{"formula": "a-GeAsTeSe (atomic ratio Ge:As:Te:Se = 39:7:30:24)", "xc": "r2SCAN with HSE06's shift", "remark": "a learned potential made the glass; this method failed a lab check: Tauc gap, between like materials", "calculated optical band gap E_g from the Tauc plot [eV]": 0.845}
{"formula": "a-Si–Mg–O–N (23.2 at.% Si, 18.2 at.% Mg, 46.2 at.% O and 12.3 at.% N)", "xc": "r2SCAN with HSE06's shift", "remark": "a learned potential made the glass", "calculated optical band gap E_g from the Tauc plot [eV]": 5.511, "refractive index at 633 nm": 1.680}
{"formula": "a-GeSiTeS (atomic ratio Ge:Si:Te:S = 44:13:13:30)", "xc": "r2SCAN with HSE06's shift", "remark": "a learned potential made the glass; this method failed a lab check: Tauc gap, between like materials", "calculated optical band gap E_g from the Tauc plot [eV]": 0.793}
{"formula": "a-Al–Si–Y–O (19 at.% Al, 9.5 at.% Si, 9.5 at.% Y and 61.9 at.% O)", "xc": "r2SCAN with HSE06's shift", "remark": "a learned potential made the glass", "calculated optical band gap E_g from the Tauc plot [eV]": 6.111, "refractive index at 633 nm": 1.696}
{"formula": "a-GeAsSe (atomic ratio Ge:As:Se = 21:29:50)", "xc": "r2SCAN with HSE06's shift", "remark": "a learned potential made the glass; this method failed a lab check: Tauc gap, between like materials", "calculated optical band gap E_g from the Tauc plot [eV]": 1.454}
{"formula": "amorphous Ge20Se73S7", "xc": "r2SCAN with HSE06's shift", "remark": "a learned potential made the glass; this method failed a lab check: Tauc gap, between like materials", "calculated optical band gap E_g from the Tauc plot [eV]": 1.753}
{"formula": "a-Al–Y–Hf–Ti–O (19.5 at.% Al, 9.9 at.% Y, 6.9 at.% Hf, 1.9 at.% Ti and 61.8 at.% O)", "xc": "r2SCAN with HSE06's shift", "remark": "a learned potential made the glass", "calculated optical band gap E_g from the Tauc plot [eV]": 4.550, "refractive index at 633 nm": 1.904}
{"formula": "a-Ti–Bi–Nb–O (14.2 at.% Ti, 11.1 at.% Bi, 8.4 at.% Nb and 66.2 at.% O)", "xc": "r2SCAN with HSE06's shift", "remark": "a learned potential made the glass", "calculated optical band gap E_g from the Tauc plot [eV]": 3.785, "refractive index at 633 nm": 2.356}
{"formula": "amorphous Hf55La39Zr6 oxide", "xc": "r2SCAN with HSE06's shift", "remark": "a learned potential made the glass", "calculated optical band gap E_g from the Tauc plot [eV]": 5.366, "refractive index at 633 nm": 2.077}
{"formula": "a-SbTeSe (atomic ratio Sb:Te:Se = 35:42:23)", "xc": "r2SCAN with HSE06's shift", "remark": "a learned potential made the glass; this method failed a lab check: Tauc gap, between like materials", "calculated optical band gap E_g from the Tauc plot [eV]": 0.869}
{"formula": "a-Si–B–Zr–O (18.8 at.% Si, 12.8 at.% B, 3.9 at.% Zr and 64.5 at.% O)", "xc": "r2SCAN with HSE06's shift", "remark": "a learned potential made the glass", "calculated optical band gap E_g from the Tauc plot [eV]": 6.033, "refractive index at 633 nm": 1.552}
{"formula": "a-Ta–Ti–Al–O (18.8 at.% Ta, 8 at.% Ti, 4 at.% Al and 69.1 at.% O)", "xc": "r2SCAN with HSE06's shift", "remark": "a learned potential made the glass", "calculated optical band gap E_g from the Tauc plot [eV]": 4.428, "refractive index at 633 nm": 2.101}
{"formula": "a-Al–Si–Zr–O (27.7 at.% Al, 6.1 at.% Si, 4.2 at.% Zr and 62 at.% O)", "xc": "r2SCAN with HSE06's shift", "remark": "a learned potential made the glass", "calculated optical band gap E_g from the Tauc plot [eV]": 5.843, "refractive index at 633 nm": 1.702}
{"formula": "a-Si–Y–O–N (34.3 at.% Si, 5.6 at.% Y, 26.5 at.% O and 33.7 at.% N)", "xc": "r2SCAN with HSE06's shift", "remark": "a learned potential made the glass", "calculated optical band gap E_g from the Tauc plot [eV]": 4.757, "refractive index at 633 nm": 1.877}
{"formula": "a-Si–Al–O–N (22.5 at.% Si, 13.8 at.% Al, 59.9 at.% O and 3.8 at.% N)", "xc": "r2SCAN with HSE06's shift", "remark": "a learned potential made the glass", "calculated optical band gap E_g from the Tauc plot [eV]": 5.955, "refractive index at 633 nm": 1.556}
{"formula": "a-Si–B–Y–O–N (21.3 at.% Si, 14.2 at.% B, 6.3 at.% Y, 28.6 at.% O and 29.7 at.% N)", "xc": "r2SCAN with HSE06's shift", "remark": "a learned potential made the glass", "calculated optical band gap E_g from the Tauc plot [eV]": 4.723, "refractive index at 633 nm": 1.844}